Calculations on cubic ZnS (F-43m) containing 8.0×10²⁰ cm⁻³ substitutional Al on Zn sites (3.12% site fraction) (periodically doped with neutral impurities, r2SCAN cell parameters from before doping, excluding SOC) with HSE06 on r2SCAN geometries (remark: this method missed its lab check; the sampled k-points may miss some valleys) yield an electron optical effective mass of 0.423 m0 and a bare plasma frequency ωp of 1.61 eV. With LAK on r2SCAN geometries, we obtain for cubic BN (F-43m) with Ge/(Ge+B) = 6.25% (5.3×10²¹ cm⁻³) (periodically doped with neutral impurities, r2SCAN cell parameters from before doping, excluding SOC) (remark: the same calculation in HSE06 missed its lab check) an electron optical effective mass of 0.481 m0 and a bare plasma frequency ωp of 3.91 eV.